Relaxed structures from a DFT study of randomly placed Nb atoms on Al sites in CuAl2 (I4/mcm); 11.9 per 100 lattice sites, or 18% of the Al sites

They can include metastable forms, forms that only their symmetry keeps from distorting, and reference structures, such as a clean host or a free molecule. Many lattices were held, and may come from another functional. Learned potentials proposed many of the starting structures, and made any amorphous part.

A periodic cell (115 Al, 70 Cu and 25 Nb atoms), relaxed in PBEsol with the lattice free:
210
Lattice="-11.7505 -6.0326 4.8495 -6.0191 12.3178 -4.895 -2.8912 -9.1234 -12.0995" pbc="T T T"
Cu -8.644 3.337 -15.816
Nb -8.495 -0.677 -14.564
Al -9.869 1.588 -14.65
Cu -11.556 0.218 -13.391
Cu -9.023 -3.082 -13.29
Cu -8.669 3.16 -13.307
Al -8.033 -5.235 -12.198
Al -5.138 -3.931 -12.196
Al -7.106 -2.027 -12.229
Al -7.983 1.026 -12.212
Al -13.724 1.338 -12.177
Al -10.794 2.435 -12.209
Nb -13.874 -5.102 -12.107
Al -11.118 -4.05 -12.074
Nb -16.687 -3.807 -12.098
Al -18.47 -1.715 -12.148
Al -12.695 -1.658 -12.093
Nb -9.717 5.317 -12.105
Nb -3.602 -6.788 -12.011
Al -9.88 -1.049 -12.024
Nb -15.565 -0.63 -12.027
Cu -8.703 -9.184 -10.953
Cu -11.733 0.425 -10.978
Cu -11.664 -6.294 -10.903
Cu -17.754 -5.991 -10.87
Cu -5.931 -5.847 -10.942
Cu -9.009 -3.18 -10.911
Cu -14.48 -2.827 -10.853
Cu -6.16 -0.165 -10.893
Cu -8.792 3.01 -10.875
Al -6.637 -10.118 -9.966
Al -7.77 5.196 -10.022
Al -15.677 1.356 -9.916
Al -13.807 -6.98 -9.76
Al -7.688 -7.044 -9.803
Al -15.59 -4.98 -9.798
Al -16.727 -1.886 -9.817
Al -6.759 2.078 -9.813
Nb -12.539 -9.651 -9.65
Al -17.064 -8.139 -9.728
Al -10.397 -8.035 -9.696
Nb -4.839 -7.971 -9.716
Al -7.008 -4.032 -9.714
Al -18.508 -3.935 -9.742
Nb -11.171 -2.026 -9.686
Al -8.151 -1.154 -9.659
Al -13.85 -0.691 -9.723
Al -12.6 2.438 -9.651
Al -10.653 4.374 -9.683
Al -9.816 -5.154 -9.618
Al -3.817 -5.202 -9.597
Al -12.773 -4.329 -9.61
Al -5.112 -2.126 -9.625
Al -9.766 1.026 -9.604
Al -9.657 -11.036 -9.549
Al -19.677 -0.799 -9.537
Cu -11.641 -11.977 -8.463
Cu -14.957 -8.96 -8.534
Cu -8.408 -8.973 -8.461
Cu -11.691 -6.33 -8.45
Cu -17.811 -6.117 -8.512
Cu -8.962 -3.195 -8.451
Cu -14.659 -2.901 -8.492
Cu -5.994 -0.048 -8.545
Cu -17.613 0.235 -8.544
Cu -11.946 0.352 -8.543
Cu -8.699 3.146 -8.498
Cu -14.658 3.314 -8.475
Cu -5.884 -5.836 -8.437
Al -7.845 7.295 -7.516
Al -13.54 -10.793 -7.385
Al -16.636 -4.308 -7.355
Nb -9.925 -0.971 -7.387
Al -16.738 2.385 -7.393
Al -12.497 4.341 -7.397
Al -6.963 4.507 -7.409
Nb -10.863 -9.612 -7.296
Al -13.064 -8.007 -7.289
Al -11.103 -3.884 -7.279
Nb -18.206 -2.153 -7.329
Al -6.954 -2.098 -7.334
Al -15.665 -0.867 -7.315
Al -3.928 -0.898 -7.338
Al -7.989 0.926 -7.308
Al -13.945 1.175 -7.296
Al -6.52 -7.861 -7.216
Al -15.931 -7.139 -7.213
Al -9.563 -7.016 -7.227
Nb -13.971 -5.264 -7.202
Al -7.841 -5.022 -7.197
Al -4.828 -3.929 -7.248
Al -10.794 2.203 -7.243
Nb -5.537 2.247 -7.161
Al -12.809 -1.848 -7.122
Al -9.745 5.221 -7.149
Cu -5.914 6.229 -6.152
Cu -11.683 -6.256 -6.065
Cu -15.031 -2.934 -6.13
Cu -2.887 -2.846 -6.109
Cu -5.988 -0.159 -6.11
Cu -11.941 0.231 -6.096
Cu -17.52 0.321 -6.145
Cu -8.638 3.084 -6.113
Cu -14.467 3.486 -6.112
Cu -11.755 6.488 -6.093
Cu -8.712 9.302 -6.081
Cu -11.786 -11.969 -6.016
Cu -14.918 -9.158 -6.046
Cu -8.474 -8.9 -5.996
Cu -5.76 -5.846 -5.971
Cu -8.803 -3.087 -6.029
Nb -12.831 -3.968 -4.998
Al -8.096 -0.971 -4.96
Al -9.908 0.994 -4.95
Al -4.092 1.076 -4.986
Nb -18.297 2.743 -5.001
Nb -11.188 3.986 -4.971
Al -12.61 -9.926 -4.889
Al -9.873 -4.957 -4.887
Al -3.549 -5.033 -4.935
Nb -10.981 -2.005 -4.907
Al -16.886 -1.87 -4.851
Nb -14.202 -0.647 -4.868
Al -15.734 1.616 -4.923
Nb -5.279 3.905 -4.946
Al -9.702 7.23 -4.904
Al -6.943 8.005 -4.919
Al -10.624 -8.121 -4.804
Al -13.813 -6.882 -4.831
Al -7.741 -6.835 -4.769
Al -15.737 -5.043 -4.812
Al -6.757 -3.882 -4.811
Al -4.814 -2.004 -4.847
Al -2.018 -0.807 -4.83
Al -12.939 1.969 -4.811
Al -16.357 4.579 -4.807
Al -13.688 5.467 -4.841
Al -8.068 5.064 -4.74
Al -6.982 1.815 -4.638
Cu -17.554 0.359 -3.761
Cu -14.656 -8.986 -3.715
Cu -14.993 -3.028 -3.681
Cu -5.947 -0.191 -3.684
Cu -9.034 2.909 -3.71
Cu -3.006 2.975 -3.683
Cu -6.08 6.099 -3.659
Cu -11.697 6.392 -3.656
Cu -11.724 -6.088 -3.626
Cu -5.635 -5.882 -3.602
Cu -8.781 -2.961 -3.565
Cu -2.791 -2.912 -3.643
Cu -11.897 0.143 -3.554
Cu -14.53 3.421 -3.617
Cu -8.67 9.175 -3.639
Al -12.966 -1.989 -2.736
Al -10.97 -3.944 -2.571
Al -12.618 -8.072 -2.476
Al -9.619 -6.909 -2.488
Al -13.778 -4.988 -2.493
Al -0.772 -1.943 -2.46
Al -15.826 -1.071 -2.456
Nb -8.375 0.473 -2.548
Al -14.064 1.02 -2.491
Al -5.028 1.957 -2.482
Al -9.875 4.9 -2.486
Al -4.192 4.967 -2.521
Al -13.559 -10.986 -2.375
Al -7.779 -4.98 -2.44
Al -4.75 -3.866 -2.431
Al -11.03 2.183 -2.406
Al -16.849 2.398 -2.425
Nb -6.959 3.93 -2.411
Al -8.08 6.972 -2.43
Al -10.926 8.487 -2.376
Al -6.812 -2.127 -2.322
Al -10.333 -1.295 -2.276
Al -3.84 -0.988 -2.254
Al -1.985 1.079 -2.314
Al -12.62 4.345 -2.321
Al -15.596 5.274 -2.212
Al -13.736 7.295 -2.191
Cu -14.742 -3.036 -1.275
Cu -5.93 -0.161 -1.272
Cu -14.812 3.087 -1.258
Cu -2.977 3.167 -1.28
Cu -11.681 -6.003 -1.21
Cu -8.967 -3.009 -1.176
Cu -12.146 0.021 -1.174
Cu -8.959 2.823 -1.214
Cu -11.584 6.354 -1.235
Al -6.876 1.84 -0.326
Nb -3.753 0.977 -0.11
Al -12.771 -3.992 -0.031
Nb -5.056 -2.457 0.047
Al -14.151 -0.929 0.012
Al -7.962 -0.907 0.044
Al -1.84 -0.821 -0.034
Al -9.967 0.917 -0.041
Al -12.905 2.191 0
Nb -17.069 4.098 0.016
Al -9.763 -4.955 0.076
Al -7.102 -4.141 0.142
Al -15.95 1.265 0.098
Al -10.93 -1.919 0.261
Cu -11.691 -5.907 1.227
Cu -12.099 0.105 1.193
Cu -8.882 -2.914 1.265
Al -12.77 -1.97 2.411
Al -10.818 -3.764 2.533
Cu -11.602 -5.882 3.583

A periodic cell (115 Al, 70 Cu and 25 Nb atoms), relaxed in PBEsol with the lattice free:
210
Lattice="-3.0578 -3.0177 -12.0778 -2.9975 -14.9095 2.356 -15.2199 3.0347 2.3944" pbc="T T T"
Cu -9.116 -3.012 -10.895
Cu -6.163 -6.039 -10.795
Cu -3.085 -3.213 -10.832
Nb -5.282 -14.063 -9.779
Al -13.136 -3.876 -9.752
Al -7.028 -16.123 -9.717
Al -8.168 -12.95 -9.698
Nb -11.286 -8.22 -9.714
Al -4.021 -5.192 -9.656
Al -10.318 -4.951 -9.728
Al -7.095 -3.85 -9.741
Al -5.111 -2.151 -9.654
Al -14.044 -1.033 -9.723
Al -10.001 -10.997 -9.566
Al -5.121 -7.993 -9.649
Al -8.268 -6.809 -9.56
Al -7.019 -9.869 -9.548
Nb -11.242 -1.984 -9.541
Cu -15.278 -3.062 -8.568
Cu -8.956 -14.997 -8.511
Cu -6.224 -11.96 -8.459
Cu -12.035 -11.899 -8.508
Cu -15.22 -8.912 -8.514
Cu -12.234 -6.011 -8.472
Cu -18.3 -5.897 -8.537
Cu -2.861 -3.054 -8.479
Cu -8.999 -8.932 -8.351
Cu -6.164 -5.746 -8.42
Cu -9.105 -3.114 -8.432
Nb -19.109 -14.233 -7.363
Al -12.95 -13.985 -7.39
Al -10.065 -13.042 -7.361
Al -16.494 -12.898 -7.41
Nb -14.44 -11.253 -7.388
Al -13.165 -8.065 -7.391
Al -17.259 -3.937 -7.368
Nb -13.101 -1.942 -7.375
Nb -9.996 -0.777 -7.353
Al -6.956 -14.088 -7.347
Nb -17.409 -9.789 -7.276
Al -11.173 -9.836 -7.323
Al -10.209 -6.998 -7.304
Nb -15.978 -6.629 -7.279
Al -14.007 -4.763 -7.28
Al -11.222 -3.849 -7.296
Al -16.13 -1.043 -7.341
Al -11.073 -15.946 -7.235
Al -8.15 -11.009 -7.196
Nb -5.242 -9.782 -7.151
Al -19.334 -7.92 -7.196
Al -7.095 -7.75 -7.153
Al -4.201 -6.916 -7.241
Al -8.273 -5.006 -7.158
Al -4.671 -4.11 -7.215
Nb -6.8 -2.464 -7.203
Cu -15.133 -14.514 -6.181
Cu -8.938 -15.054 -6.105
Cu -6.215 -12.109 -6.065
Cu -18.312 -11.943 -6.058
Cu -11.975 -11.817 -6.131
Cu -15.073 -8.949 -6.124
Cu -12.165 -5.966 -6.067
Cu -18.339 -5.779 -6.139
Cu -15.27 -3.008 -6.086
Cu -9.101 -8.979 -5.988
Cu -6.167 -5.605 -6
Cu -2.795 -3.085 -5.986
Cu -9.229 -2.97 -5.973
Nb -3.99 -11.045 -5.058
Al -8.086 -0.878 -5.095
Al -20.254 -12.961 -5.049
Al -13.917 -12.776 -4.965
Al -16.16 -10.894 -5.028
Al -13.153 -9.923 -5.043
Al -19.267 -9.78 -5.014
Nb -17.268 -7.871 -5.022
Al -11.332 -1.799 -5.036
Al -6.925 -16.042 -4.929
Al -17.286 -14.012 -4.938
Al -5.039 -13.988 -4.934
Al -11.138 -8.05 -4.851
Nb -5.275 -7.933 -4.88
Al -14.293 -6.935 -4.94
Al -16.224 -5.052 -4.898
Al -10.152 -5.097 -4.907
Al -13.132 -3.791 -4.865
Al -5.016 -2.223 -4.886
Al -17.266 -2.103 -4.893
Al -14.088 -1.011 -4.88
Nb -10.963 -13.91 -4.822
Al -8.168 -13.023 -4.832
Al -9.991 -11.051 -4.794
Al -6.982 -10.042 -4.841
Al -8.108 -6.836 -4.779
Al -16.08 0.945 -4.844
Al -7.218 -3.68 -4.643
Al -4.136 -4.949 -4.545
Cu -8.842 -15.099 -3.673
Cu -15.154 -14.603 -3.726
Cu -18.188 -11.929 -3.695
Cu -12.109 -11.693 -3.659
Cu -15.114 -8.919 -3.686
Cu -3.031 -8.906 -3.68
Cu -12.247 -6.05 -3.709
Cu -18.229 -5.727 -3.686
Cu -15.292 -3.069 -3.667
Cu -12.128 0.185 -3.656
Cu -6.088 -12.034 -3.647
Cu -8.993 -8.907 -3.631
Cu -6.232 -5.731 -3.555
Cu -9.605 -3.035 -3.638
Cu -2.962 -2.967 -3.603
Cu -6.013 -0.277 -3.621
Al -12.935 -13.863 -2.581
Al -3.95 -12.803 -2.551
Al -17.155 -9.85 -2.604
Al -5.046 -9.871 -2.629
Al -5.085 -15.825 -2.49
Al -16.164 -12.741 -2.471
Al -14.173 -10.869 -2.49
Al -13.086 -8.14 -2.504
Al -6.896 -7.928 -2.498
Al -16.311 -6.942 -2.537
Al -10.152 -6.911 -2.484
Al -4.116 -6.864 -2.506
Al -14.242 -5.035 -2.478
Nb -12.95 -2.18 -2.5
Al -7.676 -1.816 -2.534
Al -8.066 -10.962 -2.382
Al -10.896 -9.938 -2.369
Al -2.068 -5.05 -2.409
Al -17.428 -3.817 -2.398
Al -16.002 -0.991 -2.448
Al -10.296 -0.998 -2.391
Al -14.201 1.01 -2.432
Al -7.113 -13.883 -2.349
Nb -10.012 -12.92 -2.328
Al -8.2 -4.966 -2.305
Nb -5.509 -3.364 -2.317
Al -3.952 -0.96 -2.346
Al -11.222 -4.243 -2.215
Cu -18.24 -11.886 -1.288
Cu -5.944 -11.822 -1.272
Cu -12.213 -11.722 -1.261
Cu -15.179 -8.901 -1.28
Cu -8.955 -8.754 -1.251
Cu -3.137 -8.797 -1.265
Cu -12.314 -6.184 -1.259
Cu -6.07 -0.174 -1.271
Cu -5.968 -5.779 -1.185
Cu -15.282 -3.058 -1.248
Cu -9.318 -3.094 -1.189
Cu -3.013 -3.012 -1.208
Cu -12.217 0.109 -1.225
Nb -11.353 -14.03 -0.128
Al -5.113 -13.965 -0.105
Al -14.199 -12.784 -0.103
Al -16.19 -10.896 -0.084
Al -3.853 -10.855 -0.085
Al -17.277 -7.812 -0.063
Al -3.996 -4.931 -0.05
Al -13.16 -3.939 -0.122
Al -14.189 -1.046 -0.149
Al -16.117 0.876 -0.07
Al -8.186 -12.936 0.048
Al -13.168 -9.768 0.049
Al -6.919 -9.828 -0.012
Al -11.151 -8.065 0.001
Al -5.037 -7.8 -0.027
Al -7.672 -6.988 0.033
Al -14.392 -6.857 -0.037
Al -2.042 -6.89 -0.007
Nb -9.857 -5.514 0.017
Al -16.277 -4.982 -0.015
Al -1.055 -3.98 -0.025
Al -11.253 -2.029 -0.023
Al -1.995 -1.115 0.029
Nb -8.26 -0.827 -0.037
Al -10.115 1.035 -0.045
Al -10.047 -11.063 0.072
Al -7.179 -3.865 0.057
Al -5.102 -2.004 0.066
Cu -5.837 -11.884 1.078
Cu -18.254 -11.812 1.108
Cu -12.287 -11.847 1.11
Cu -15.291 -8.886 1.093
Cu -8.998 -8.788 1.114
Cu -12.303 -5.95 1.093
Cu -12.237 0 1.136
Cu -3.18 -8.778 1.204
Cu -15.194 -2.982 1.151
Cu -9.267 -3.006 1.19
Cu -5.883 -5.852 1.311
Nb -6.817 -14.078 2.283
Al -10.122 -12.971 2.276
Al -16.163 -12.818 2.339
Nb -8.07 -11.045 2.255
Al -14.281 -10.938 2.341
Nb -11.21 -9.77 2.333
Al -11.151 -4.057 2.286
Al -13.099 -2.11 2.324
Al -14.27 0.902 2.342
Al -17.269 -9.851 2.446
Al -10.29 -7.027 2.429
Al -13.272 -7.887 2.464
Nb -16.187 -6.718 2.475
Al -14.137 -4.894 2.552
Cu -18.28 -12.021 3.482
Cu -12.136 -11.855 3.501
Cu -15.284 -8.972 3.499

A periodic cell (115 Al, 70 Cu and 25 Nb atoms), relaxed in PBEsol with the lattice free:
210
Lattice="12.1897 -5.8821 0.0382 -3.045 -8.8947 12.0948 -3.121 -8.8928 -12.1128" pbc="T T T"
Cu -3.009 -8.899 -10.939
Al 7.162 -13.841 -9.832
Al 4.033 -12.731 -9.705
Al 2.032 -10.843 -9.653
Al -1.05 -9.857 -9.534
Cu 9.025 -14.721 -8.492
Cu 2.963 -14.61 -8.473
Cu -0.033 -11.973 -8.515
Cu 2.937 -8.762 -8.49
Cu 6.088 -12.027 -8.443
Al -1.278 -13.844 -7.271
Nb -2.239 -11.048 -7.286
Al 3.872 -10.772 -7.251
Al 6.973 -9.856 -7.347
Nb 0.817 -9.752 -7.271
Al 7.007 -15.808 -7.19
Al 5.01 -13.903 -7.177
Al 1.948 -12.627 -7.191
Nb -1.05 -7.903 -7.245
Al 8.141 -12.749 -7.142
Cu 2.802 -14.704 -6.11
Cu 5.866 -11.712 -6.087
Cu 5.88 -17.827 -6.046
Cu 8.969 -14.839 -6.046
Cu -0.129 -11.963 -6.003
Cu 2.99 -8.755 -6.011
Cu 0.121 -5.753 -5.975
Al -2.334 -12.777 -4.975
Al -1.096 -9.832 -4.965
Nb -2.211 -6.758 -4.959
Al 6.888 -19.807 -4.884
Al 7.848 -16.746 -4.863
Nb 6.819 -13.836 -4.852
Al 3.972 -12.747 -4.865
Nb 8.09 -10.849 -4.863
Al 5.01 -9.714 -4.919
Al -1.131 -3.948 -4.904
Al 1.902 -16.69 -4.808
Al -1.237 -15.732 -4.767
Nb 4.956 -15.668 -4.829
Al 0.783 -13.9 -4.81
Al 1.797 -10.866 -4.81
Al 0.784 -8.007 -4.848
Al 7.145 -8.033 -4.665
Al 2.216 -5.116 -4.702
Al 4.123 -7.01 -4.595
Cu -3.305 -14.797 -3.653
Cu 2.858 -14.627 -3.682
Cu -3.105 -8.932 -3.662
Cu 5.847 -17.869 -3.576
Cu -0.315 -11.944 -3.598
Cu 5.876 -11.567 -3.563
Cu 2.89 -8.938 -3.623
Cu 9.313 -8.742 -3.629
Cu -0.002 -5.878 -3.628
Al 5.124 -13.745 -2.555
Al 8 -12.826 -2.588
Al -1.117 -7.863 -2.563
Al 5.016 -19.883 -2.495
Al -5.202 -15.831 -2.492
Al -4.225 -12.682 -2.495
Al 1.856 -12.698 -2.465
Al 10.102 -10.943 -2.495
Nb 5.336 -8.472 -2.453
Al 1.834 -18.72 -2.365
Al 3.859 -16.712 -2.436
Nb 6.975 -15.761 -2.358
Al -1.413 -13.886 -2.444
Al -2.176 -10.858 -2.37
Al 3.815 -10.903 -2.387
Al 11.305 -7.869 -2.418
Al 1.926 -7.022 -2.412
Nb 3.954 -5.201 -2.415
Al 1.028 -3.984 -2.413
Al -2.085 -16.692 -2.271
Nb 0.78 -15.518 -2.264
Al 7.532 -9.897 -2.322
Nb 0.756 -9.844 -2.319
Nb 8.443 -6.608 -2.346
Cu 3.201 -14.561 -1.28
Cu 3.03 -20.775 -1.188
Cu -0.172 -17.757 -1.204
Cu -3.393 -14.723 -1.176
Cu 6.09 -11.658 -1.2
Cu 9.412 -8.882 -1.175
Cu -3.018 -8.817 -1.202
Cu 6.128 -6.1 -1.167
Cu -0.066 -5.956 -1.218
Cu 2.962 -3.024 -1.187
Cu 5.857 -17.941 -1.117
Cu -0.167 -12.205 -1.13
Cu 3.017 -8.943 -1.132
Nb 2.1 -16.78 -0.162
Al 5.125 -3.982 -0.179
Nb 5.582 -21.199 -0.079
Al 0.913 -19.77 -0.057
Al 5.103 -15.747 -0.11
Al 7.098 -13.824 -0.066
Al 7.201 -8.024 -0.126
Al 4.108 -6.956 -0.149
Al 2.145 -5.098 -0.058
Al -2.139 -18.746 -0.039
Nb -0.929 -15.392 0.007
Al 4.108 -12.665 0.032
Al 1.936 -10.946 -0.012
Al -0.992 -9.975 -0.009
Al 0.874 -8.089 -0.027
Al -2.096 -6.837 0.026
Al 10.239 -6.749 -0.047
Al 8.167 -5.041 -0.034
Al -0.892 -3.934 0.017
Al 3.858 -18.804 0.099
Al -4 -16.771 0.052
Al 8.051 -16.653 0.054
Al 1.301 -13.916 0.119
Al -2.198 -12.759 0.134
Al 5.138 -9.715 0.12
Al 1.062 -2.052 0.065
Al 7.341 -19.313 0.249
Al 8.201 -10.815 0.204
Cu 0.044 -5.971 1.148
Cu 3.036 -20.893 1.169
Cu -0.171 -17.748 1.17
Cu 3.307 -14.738 1.203
Cu 6.13 -11.832 1.187
Cu -3.004 -8.9 1.207
Cu 2.951 -8.887 1.25
Cu 9.279 -8.765 1.2
Cu 3.131 -2.99 1.209
Cu 6.05 -17.591 1.294
Cu -3.138 -14.734 1.346
Cu 0.029 -12.012 1.281
Cu 6.137 -5.961 1.255
Al 1.065 -15.879 2.223
Al 3.89 -16.909 2.339
Al -0.968 -8.016 2.346
Al 4.112 -4.955 2.348
Al 4.943 -19.765 2.4
Nb 1.931 -18.826 2.405
Al -2.179 -16.802 2.406
Al -5.227 -15.686 2.449
Al 10.06 -10.872 2.389
Al 0.97 -9.872 2.439
Nb 6.851 -9.474 2.399
Al 2.029 -6.82 2.358
Al 8.2 -6.786 2.399
Al 0.95 -3.896 2.437
Al -0.908 -14.012 2.479
Al 8.078 -12.819 2.478
Al 2.315 -12.716 2.459
Al -4.055 -12.622 2.548
Al -1.983 -10.927 2.477
Al 11.239 -7.856 2.525
Al 4.847 -7.752 2.523
Al 5.207 -13.848 2.582
Al 4.147 -10.748 2.588
Al 7.215 -15.75 2.665
Cu -0.064 -6.055 3.55
Cu 5.985 -17.772 3.646
Cu 2.952 -14.851 3.552
Cu 0.213 -11.918 3.634
Cu 6.109 -11.795 3.624
Cu -2.915 -8.888 3.639
Cu 9.109 -8.777 3.587
Cu -3.104 -14.576 3.708
Cu 2.872 -8.717 3.669
Al 1.971 -16.909 4.669
Al 8.01 -10.779 4.738
Al 4.908 -15.712 4.764
Al 1.03 -13.997 4.797
Al 2.165 -10.742 4.847
Al 7.112 -7.803 4.802
Al -2.209 -6.81 4.839
Nb -1.05 -3.962 4.79
Al -1.226 -15.846 4.854
Nb 6.977 -13.997 4.894
Al -1.607 -12.966 4.925
Nb 3.928 -12.744 4.913
Nb -3.655 -11.248 4.863
Al -0.969 -10.034 4.888
Nb 5.099 -9.633 4.937
Al 0.807 -8.028 4.87
Al 3.914 -6.718 4.87
Al 7.006 -19.726 4.956
Cu 6.042 -17.547 6.007
Cu 2.924 -15.018 6.031
Cu -0.105 -6.052 6.043
Cu 0.31 -11.927 6.075
Cu 6.132 -11.778 6.12
Cu -2.916 -8.928 6.067
Cu 2.914 -8.724 6.099
Al 7.2 -15.646 7.243
Al 5.119 -13.905 7.237
Al 8.123 -12.861 7.243
Al -2.102 -11.045 7.25
Al 6.934 -9.683 7.25
Al 3.991 -10.933 7.287
Al 0.991 -9.849 7.343
Al -0.943 -8.009 7.268
Al 2.2 -12.922 7.421
Cu -0.079 -11.886 8.42
Cu 3.129 -14.983 8.474
Cu 6.12 -11.795 8.506
Cu -2.884 -8.963 8.482
Cu 3.017 -8.796 8.458
Nb 3.968 -12.775 9.714
Nb 2.093 -11.006 9.688
Al -0.798 -9.855 9.699
Al 7.402 -13.692 9.856
Cu -2.832 -8.949 10.909
